With ωB97M-V//ωB97X-D3(BJ), we obtain for gaseous Al(SiCl3)Cl2 (name: dichloro(trichlorosilyl)aluminium) a root-mean-square radius of the orbital emptied by vertical ionization of 2.4 Å.
Calculations on ZrO₂ (polar orthorhombic Pca2₁) doped with Ca on 3.12% of the cation sublattice and charge-balanced by vacancies on 1.56% of O sites (stress-free, one quasi-random Zr31CaO63 cell, single domain, axis 1 the long one and 3 along the polarization as counted from fluorite) with r2SCAN meta-GGA (remark: not checked against measurements) yield an elastic constant C11 of 342 GPa, an elastic constant C22 of 373 GPa, an elastic constant C33 of 373 GPa, an elastic constant C23 of 125 GPa, an elastic constant C13 of 105 GPa and an elastic constant C12 of 134 GPa.